Calculated properties

AlAuK$_2$I$_6$ in P4/mmm, no. 123
functional: WC
electronic density of states near the Fermi level (within about 0.2 eV): 0.087 states/eV per atom

W2CoB2 in Immm, +1% uniaxial strain along [100], other dimensions held
functional: DFT-PBEsol
electronic density of states near the Fermi level (within about 0.2 eV): 0.483 states/eV per atom
strain-induced change in total energy: 1.754 meV/atom
uniaxial stress (+ tensile, − compressive): 5.743 GPa

VW2CN2 in Cm, +3% biaxial strain in the (010) plane
functional: DFT-PBE
electronic density of states near the Fermi level (within about 0.2 eV): 0.374 states/eV per atom
strain-induced change in total energy: 44.92 meV/atom
half-trace of the in-plane stress tensor (compression negative): 22.99 GPa

Al$_2$TlCAs in P4mm, no. 99, with the lattice vectors of TlAl$_2$CP
functional: DFT (LDA)
remark: doubtful
electronic density of states near the Fermi level (within about 0.2 eV): 0.171 states/eV per atom

V$_3$B$_4$ in Immm, no. 71
functional: DFT-PBEsol
electronic density of states near the Fermi level (within about 0.2 eV): 0.409 states/eV per atom

CrCdTe$_2$ in R3m, no. 160
functional: revPBE
electronic density of states near the Fermi level (within about 0.2 eV): 0.500 states/eV per atom
Fermi velocity averaged over the Fermi surface: 3.553 10⁵ m/s
spin polarization near E$_F$: 100 %
largest single-site spin moment (m$_{max}$): 3.413 μ_B

L21 Zn$_2$AgAu, (001) biaxial strain, ε = +1.6%
functional: DFT-PBE
electronic density of states near the Fermi level (within about 0.2 eV): 0.235 states/eV per atom
Fermi velocity averaged over the Fermi surface: 14.29 10⁵ m/s
half-trace of the in-plane stress tensor (compression negative): 0.338 GPa

tetratantalum hafnium pentacarbide in C2/m, no. 12, under uniaxial strain of -0.8% in the [010] direction
functional: DFT-PBEsol
electronic density of states near the Fermi level (within about 0.2 eV): 0.269 states/eV per atom
strain-induced change in total energy: 1.186 meV/atom
uniaxial stress (+ tensile, − compressive): -4.224 GPa

TiTaC$_2$ in P4/mmm, no. 123, uniaxial [100] strain of +2.4%, laterally clamped
functional: DFT-PBE
electronic density of states near the Fermi level (within about 0.2 eV): 0.308 states/eV per atom
Fermi velocity averaged over the Fermi surface: 6.826 10⁵ m/s
strain-induced change in total energy: 10.30 meV/atom
uniaxial stress (+ tensile, − compressive): 12.55 GPa

ordered CoSi$_{0.5}$Ge$_{0.5}$ in Pmc2$_1$, no. 26, under uniaxial strain of -0.8% in the [100] direction
functional: DFT-PBEsol
electronic density of states near the Fermi level (within about 0.2 eV): 0.689 states/eV per atom

zinc blende iron mononitride, under uniaxial strain of +1.6% in the [110] direction
functional: DFT-PBE
electronic density of states near the Fermi level (within about 0.2 eV): 0.659 states/eV per atom
Fermi velocity averaged over the Fermi surface: 3.615 10⁵ m/s
strain-induced change in total energy: 1.740 meV/atom
uniaxial stress (+ tensile, − compressive): 3.752 GPa

AlCuAg in C2/m, no. 12, (001) biaxial strain, ε = +3%
functional: PBEsol+D3(BJ)
electronic density of states near the Fermi level (within about 0.2 eV): 0.240 states/eV per atom

FeMn in P4/mmm, no. 123, uniaxial [001] strain of +2.4%, laterally clamped
functional: DFT-PBEsol
remark: doubtful
electronic density of states near the Fermi level (within about 0.2 eV): 1.529 states/eV per atom
Fermi velocity averaged over the Fermi surface: 3.205 10⁵ m/s
strain-induced change in total energy: 7.964 meV/atom
uniaxial stress (+ tensile, − compressive): 10.42 GPa

Co2NiSi6 in P-3m1, at 4 GPa
functional: DFT (LDA)
electronic density of states near the Fermi level (within about 0.2 eV): 0.217 states/eV per atom

AgCu2Sn in Pmmn
functional: DFT-PBE
electronic density of states near the Fermi level (within about 0.2 eV): 0.258 states/eV per atom

CsCl-type ZrCu
functional: DFT-PBE
electronic density of states near the Fermi level (within about 0.2 eV): 1.317 states/eV per atom
Fermi velocity averaged over the Fermi surface: 3.100 10⁵ m/s
spin polarization near E$_F$: -4.48 %

GaIr$_2$As in P-6m2, no. 187
functional: DFT-PBE
electronic density of states near the Fermi level (within about 0.2 eV): 0.382 states/eV per atom
Fermi velocity averaged over the Fermi surface: 7.458 10⁵ m/s

Ru$_2$N in R-3m, no. 166, strained +3.6% in shear between [0001] and [1-100]
functional: DFT-PBEsol
electronic density of states near the Fermi level (within about 0.2 eV): 1.061 states/eV per atom
Fermi velocity averaged over the Fermi surface: 4.304 10⁵ m/s

NiIr$_2$TiSi$_4$ in Pm, no. 6, strained +3.38% in shear between [100] and [010]
functional: revTPSS
electronic density of states near the Fermi level (within about 0.2 eV): 0.555 states/eV per atom

WMo in R3, -1.2% biaxial strain in the (10-10) plane
functional: DFT-PBEsol
electronic density of states near the Fermi level (within about 0.2 eV): 0.512 states/eV per atom
strain-induced change in total energy: 6.515 meV/atom
half-trace of the in-plane stress tensor (compression negative): -5.264 GPa

MoTaS$_3$Se in P3m1, no. 156, under uniaxial strain of -2% in the [1-100] direction
functional: RPBE
electronic density of states near the Fermi level (within about 0.2 eV): 0.419 states/eV per atom

BaBSiH in P3m1, no. 156
functional: DFT-PBE
electronic density of states near the Fermi level (within about 0.2 eV): 0.074 states/eV per atom

AlMo$_2$C MAX phase in P6$_3$/mmc, no. 194, P = 3 GPa
functional: DFT-PBE
electronic density of states near the Fermi level (within about 0.2 eV): 0.495 states/eV per atom

MnP-type FeAs in Pnma
functional: DFT-PBEsol
remark: not the ground state
electronic density of states near the Fermi level (within about 0.2 eV): 0.753 states/eV per atom
spin polarization near E$_F$: -63.94 %
largest single-site spin moment (m$_{max}$): 0.515 μ_B
energy difference ΔE with respect to the P63/mmc phase: -94.54 meV/atom
measured: ordered moment 0.5 μB (MnP type, for Fe, double helix magnetic order)

AuPt in R-3m, no. 166
functional: DFT (LDA)
electronic density of states near the Fermi level (within about 0.2 eV): 0.579 states/eV per atom
Fermi velocity averaged over the Fermi surface: 6.445 10⁵ m/s
Hill-averaged shear modulus G$_H$: 54.91 GPa
Hill-averaged Young's modulus: 153.4 GPa
c$_{11}$: 363.0 GPa
c$_{12}$: 201.3 GPa

KScRu2O6 in I-42m
functional: DFT-r2SCAN
electronic density of states near the Fermi level (within about 0.2 eV): 0.550 states/eV per atom

manganese disulfide in Pnnm, no. 58
functional: DFT-r2SCAN
remark: not the ground state; doubtful
electronic density of states near the Fermi level (within about 0.2 eV): 0.265 states/eV per atom
spin polarization near E$_F$: -87.18 %

BaNiS2 in P4/nmm, -2% uniaxial strain along [110]
functional: DFT-PBEsol
remark: doubtful
electronic density of states near the Fermi level (within about 0.2 eV): 0.484 states/eV per atom

Pd2GeBi in Cm, at 2.5 GPa
functional: DFT-PBE
electronic density of states near the Fermi level (within about 0.2 eV): 0.342 states/eV per atom

ScGeInTe4 in I-4m2
functional: DFT-PBEsol
electronic density of states near the Fermi level (within about 0.2 eV): 0.390 states/eV per atom

tantalum phosphide in P-6m2, no. 187
functional: DFT (LDA)
electronic density of states near the Fermi level (within about 0.2 eV): 0.151 states/eV per atom
Fermi velocity averaged over the Fermi surface: 4.042 10⁵ m/s

AlRu$_2$W in Fm-3m, no. 225, with the lattice vectors of NbRu$_2$Al
functional: DFT-PBE
electronic density of states near the Fermi level (within about 0.2 eV): 1.065 states/eV per atom
Fermi velocity averaged over the Fermi surface: 2.378 10⁵ m/s
direction-averaged Drude plasma frequency: 3.842 eV
bulk resistivity × MFP, directional mean: 9.526 10⁻¹⁶ Ω m²